Compound  Symmetry  Case  Functional  Remark  Ionization energy [eV]
I<sub>6</sub>Li<sub>2</sub>Te  -  2D sheet  mBEEF  -  6.80
CI<sub>2</sub>Y<sub>2</sub>  P-3m1, no. 164  2D sheet, 3 layers  HSE06+D3  -  5.61
ZrTeS4  P2/m  sheet, 3 layers  EV93  -  5.60
SrO<sub>2</sub> (strontium peroxide)  Immm, no. 71  (100) slab, 10.5 Å film  PBEsol  -  3.20
As<sub>4</sub>GaIn<sub>3</sub>  P3m1, no. 156  (11-20) slab, 10.5 Å film  PBEsol  -  5.03
AuGaS<sub>2</sub>  Cc, no. 9  (010) slab, 4.2 Å film  HSE06  -  6.21
Ag<sub>2</sub>CdS<sub>3</sub>SeSi  Cm, no. 8  (010) slab, 3.9 Å film  PBEsol  -  5.64
K<sub>2</sub>W<sub>2</sub>O<sub>7</sub> (potassium ditungstate)  P2<sub>1</sub>/c, no. 14  (010) slab, 6.9 Å film  PBEsol  -  5.62
CsNaPH  P3m1  (11-20) surface, 5.1 Å film  HSE06  -  2.27
monoclinic USeO₅  P2₁/m  two-dimensional crystal, 1L  r2SCAN+D3(BJ)-ATM  -  7.58
MgMn2Cl6  C2/m  sheet, 1 layer  r2SCAN  not the ground state  6.90
Hf5S8Se2  C2/m  sheet, 1 layer  rVV10  -  6.22